Simulation summary

When IrGe (space group P63/mmc) is calculated with SCAN, the DOS near EF (about ±0.2 eV) is 0.342 states/eV per atom and the average Fermi velocity is 8.858 10⁵ m/s.
We ran OFR2 on ScPt5Sb (space group #123) (uniaxially strained by +2.4% along [100]) and found that its DOS near EF (about ±0.2 eV) is 0.160 states/eV per atom, its strain energy is 4.881 meV atom⁻¹ and its uniaxial stress (+ tensile, − compressive) is 3.902 GPa.
When PtPd3P (space group #12) (ε_biax = +2% in the (001) plane, all other strains zero) is calculated with DFT (r2SCAN), the DOS near EF (about ±0.2 eV) is 0.422 states/eV per atom, the strain energy is 15.48 meV atom⁻¹ and the mean in-plane stress (negative in compression) is 7.551 GPa.
We ran DFT (r2SCAN) on rocksalt cadmium telluride (space group #225) (under biaxial strain of -1.5% in the (110) plane) and found that its DOS near EF (about ±0.2 eV) is 0.400 states/eV per atom, its average Fermi velocity is 5.136 10⁵ m/s, its strain energy is 3.836 meV atom⁻¹ and its mean in-plane stress (negative in compression) is -1.375 GPa.
We ran DFT (PBEsol) on NiCu2In3 (space group #156) (cell parameters taken from NiAg2In3) and found that its DOS near EF (about ±0.2 eV) is 0.468 states/eV per atom.
When V5S4 (space group I4/m) is calculated with DFT (PBEsol), the DOS near EF (about ±0.2 eV) is 0.630 states/eV per atom.
We ran BEEF-vdW on FePtNi4 (space group #12) and found that its DOS near EF (about ±0.2 eV) is 0.810 states/eV per atom, its spin polarization ratio near the Fermi energy is -60.45 % and its maximum site-projected spin moment is 2.853 μB.
When La2Cr2CSi2 (space group #139) (6 GPa) is calculated with vdW-DF3-opt2, the DOS near EF (about ±0.2 eV) is 0.901 states/eV per atom.
We ran DFT (r2SCAN) on CoB (space group I41/amd) (+0.5% biaxial strain in the (001) plane) (remark: doubtful: the average over energy may be far from the value at the Fermi level itself, and can even change the other way) and found that its DOS near EF (about ±0.2 eV) is 0.625 states/eV per atom.
When BaAgAl6 (space group #123) is calculated with DFT (r2SCAN), the DOS near EF (about ±0.2 eV) is 0.273 states/eV per atom.
When CoPt2PdSi4 (space group #6) is calculated with DFT (LDA) (remark: doubtful: the average over energy may be far from the value at the Fermi level itself, and can even change the other way), the DOS near EF (about ±0.2 eV) is 0.254 states/eV per atom.
We ran DFT (r2SCAN) on RuIrCu3Al5 (space group #8) and found that its DOS near EF (about ±0.2 eV) is 0.298 states/eV per atom.